Computed values

Compound  Symmetry  Theory  Remark  Energy of mixing from FeRh2S4 and NiRh2S4 in the Fd-3m structure [meV/atom]
FeNiRh4S8  F-43m  OFR2  doubtful: it includes the strain energy of another functional's geometry  -5.593